DFT results

At the transition-state theory on rev-vdW-DF2//r²SCAN+rVV10 (no better than guessing on published processes) level, the initial uptake of MoCl5 after the inhibitor butyl(dimethylamino)dimethylsilane (100 Pa; a full layer wherever it stays) on uncovered TiN(100) compared with amorphous SiO2 having an OH density of 4.1 nm⁻² (precursor pressure of 10 Pa) (remark: this method missed its lab check on sticking probabilities; first steps on ideal surfaces, not a film's selectivity; one patch of a glass that a learned potential made; the slab has a lower form; this approach missed its lab check on selectivity; uptake on SiO2 is rough; uptake on TiN(100) may be too high) shows a log₁₀(r(TiN(100))/r(SiO2)), T = 250 °C of 11.2 and a log₁₀(r(TiN(100))/r(SiO2)), T = 400 °C of 9.7.